Simulation summary

| formula | space group | case | functional | result |
|---|---|---|---|---|
| cubic TaO | Pm$\bar{3}$m, no. 221 | plane: (1 1 1), along: 1 -1 0 | DFT-r2SCAN | ideal shear stress τ$_{max}$ 33.4 GPa; shear strain corresponding to the ideal shear strength 25 % |
| rhombohedral PaTh$_3$La$_3$O$_{13}$ | R3m, no. 160 | - | DFT-r2SCAN | cell volume per atom 15.0 Å³ per atom |